HSE06 run on Cs2BaCd2Te4 (C2/m, monoclinic) finished: theoretical smallest direct gap = 2.285 eV
HSE06 run on CsAuC2 (P4/mmm, tetragonal), (110) surface, thickness t = 10.0 Å finished: theoretical smallest direct gap = 2.755 eV
HSE06 run on marrite (AgPbAsS3), (001) surface, thickness t = 10.9 Å finished: theoretical smallest direct gap = 2.462 eV
GW (G0W0@PBEsol) run on alpha-PbO2-type MgF2 finished: theoretical smallest direct gap = 11.39 eV; vs measured: MgF2 (P42/mnm): band gap 12.0 eV
rVV10 run on Li2Ba2ZrS5 (C2/m, monoclinic), (010) surface, thickness t = 8.0 Å finished: theoretical smallest direct gap = 2.113 eV
HISS+SOC run on Ge3S2I2 (C2/m, monoclinic), sheet, layer count 2 finished: theoretical smallest direct gap = 1.792 eV
r2SCAN+rVV10 run on LuCuO2 (R-3m), (11-20) surface, 6.8 Å film finished: theoretical smallest direct gap = 2.311 eV
HSE06+D3(BJ) run on GaSe (C2/m, monoclinic), sheet, layer count 2 finished: theoretical smallest direct gap = 2.691 eV; vs measured: bulk GaSe (mixed γ-ε): smallest direct gap 2.13 eV (single crystal, 1.5 K, at zone centre, mixed γ-ε stacking, exciton series fit)